Computed values

crystal  symmetry  case  method  remark  result
ordered GeS₀.₂₅Se₀.₅Te₀.₂₅  #8  -  r2SCAN  -  hole mass (harmonic mean over directions) 0.966 m_e
Li₂NbBiO₆  #146  -1% uniaxial strain parallel to [0001]  LDA  -  hole mass (harmonic mean over directions) 2.032 m_e; energy relative to the unstrained cell 0.571 meV/atom; uniaxial stress, positive in tension -1.160 GPa
PbCd₄S₄Se  #119  (100) biaxial strain, ε = +3%  LDA  -  hole mass (harmonic mean over directions) 1.367 m_e; energy relative to the unstrained cell 11.67 meV/atom; mean in-plane stress, positive in tension 2.482 GPa
Mg₂ZnO₃  #156  (0001) biaxial strain, ε = -1.6%  LDA  -  hole mass (harmonic mean over directions) 0.975 m_e; energy relative to the unstrained cell 3.979 meV/atom; mean in-plane stress, positive in tension -3.423 GPa
Sr₂ScNbO₆  #87  +1.5% uniaxial strain parallel to [100]  PBEsol  doubtful  hole mass (harmonic mean over directions) 2.135 m_e
ordered SrHf₀.₅Ti₀.₅O₃  #38  -  r2SCAN  doubtful  hole mass (harmonic mean over directions) 1.348 m_e
TiSi₃O₈  #65  under biaxial strain of -2.4% in the (100) plane, other dimensions fixed  LDA  -  hole mass (harmonic mean over directions) 1.493 m_e
berlinite aluminum phosphate  #154  under an applied pressure of 10 GPa  RPBE  doubtful  hole mass (harmonic mean over directions) 4.707 m_e